First-principles data

DFT-r2SCAN run on Ag₃Ca₂Y in No. 123 finished: real part of the dielectric function at 633 nm = -4.6, imaginary permittivity ε″ at 633 nm = 6.6
DFT-r2SCAN run on CoCu₂Ni₆ in No. 187 finished: Js = 0.70 T, spin polarization ratio at the Fermi level = -67 %
DFT-r2SCAN run on Al₁₂CaO₁₉ in No. 194 finished: average partial charge on calcium by Bader partitioning = 1.65 e, average partial charge on aluminum by Bader partitioning = 2.58 e, average partial charge on oxygen by Bader partitioning = -1.72 e
DFT-r2SCAN run on BaMg₁₀Sr in No. 47 finished: elastic constant C44 = 14.4 GPa, elastic constant C55 = 23.4 GPa, elastic constant C66 = 24.5 GPa
r2SCAN+U run on RaMn(PO4)2 in C2/m finished: calculated smallest valence-to-conduction band separation at the same k-point = 2.22 eV, calculated Eg (with SOC) = 2.20 eV
r2SCAN+rVV10 run on Ga(NO2)(NO3)4 in C2 finished: average partial charge on gallium by Bader partitioning = 2.02 e, average partial charge on nitrogen by Bader partitioning = 0.94 e, average partial charge on oxygen by Bader partitioning = -0.48 e
DFT-r2SCAN run on AlGa₂Sc₃ in No. 123 finished: electric field gradient Vzz at Ga = -0.23 ×10²¹ V/m², electric field gradient asymmetry η at the gallium nucleus = 0.00, Ga NQCC (absolute value) = 0.950 MHz, highest Ga NQR frequency = 0.475 MHz, electric field gradient Vzz at Al = 0.08 ×10²¹ V/m², electric field gradient asymmetry η at the aluminum nucleus = 0.00
r2SCAN+U run on LiBa4U3O12 in Im-3m finished: maximum spin moment within an atomic sphere = 0.85 μ_B
DFT-r2SCAN run on LiNpS₄Ti in No. 74 finished: calculated Eg (with SOC) = 0.00 eV
r2SCAN with spin–orbit coupling run on CaCo₆La₁₂ in No. 204 finished: orbital moment μL of La for b-axis magnetisation = -0.002 μ_B, orbital moment μL of Co for b-axis magnetisation = 0.035 μ_B, La orbital moment for magnetization along the a axis = -0.003 μ_B, Co orbital moment for magnetization along the a axis = 0.038 μ_B
DFT-r2SCAN run on Ca₃Rh₂Sn₇ in No. 65 finished: electric field gradient Vzz at Rh = -2.43 ×10²¹ V/m², electric field gradient asymmetry η at the rhodium nucleus = 0.44
DFT-r2SCAN run on PSe₃Si₂Y₆ in No. 12 finished: ε″ (interband, 3 eV) = 7.7, ε″ (interband, 5 eV) = 7.0
DFT-r2SCAN run on BCu₂H₂LiO₁₀P₂ in No. 15 finished: local magnetic moment on Cu = 0.72 μ_B
r2SCAN+rVV10 run on K₄La₃Te₈Y in No. 166 finished: nearest-neighbour Y–Te distance = 3.13 Å, nearest-neighbour La–Te distance = 3.22 Å, nearest-neighbour K–Te distance = 3.49 Å
r2SCAN+rVV10 run on GaAl4Sb5 in Imm2 finished: average partial charge on gallium by Bader partitioning = 0.40 e, average partial charge on aluminum by Bader partitioning = 1.81 e, average partial charge on antimony by Bader partitioning = -1.53 e
DFT-r2SCAN run on GeRu₂Zn₆ in No. 12 finished: calculated Eg = 0.00 eV
DFT-r2SCAN run on La₂RhZn₃ in No. 25 finished: average volume per atom = 22.5 Å³ per atom
DFT-r2SCAN run on BCoHfRu₂ in No. 123 finished: formation energy = -0.48 eV atom⁻¹
r2SCAN+rVV10 run on Mn2Ga2Se5 in P-3m1 finished: elastic constant C11 = 95.9 GPa, elastic constant C12 = 37.4 GPa, elastic constant C13 = 17.5 GPa, elastic constant C33 = 57.2 GPa, elastic constant C44 = 14.1 GPa, elastic constant C14 = 1.2 GPa
DFT-r2SCAN run on F₁₂KLi₄Pd₃ in No. 204 finished: ε″ (interband, 0.5 eV) = 0.00, ε″ (interband, 0.75 eV) = 0.94, ε″ (interband, 1 eV) = 1.6, ε″ (interband, 1.25 eV) = 0.04, ε″ (interband, 1.5 eV) = 0.00, ε″ (interband, 2 eV) = 0.35
r2SCAN with spin–orbit coupling run on BiInS₂Se in No. 11 finished: r2SCAN gap with SOC = 1.08 eV
r2SCAN+rVV10 run on K₂Np₃S₈Sn in No. 160 finished: hole effective mass mh* in the (001) plane = 7.8 mₑ, c-axis hole mass mh,c = 6.0 mₑ
DFT-HSE06 run on C₁₂H₁₂N₂O₅ in No. 2 finished: calculated Eg = 3.49 eV
DFT-r2SCAN run on Al₁₉AuLa₅ in No. 107 finished: bulk modulus B = 77 GPa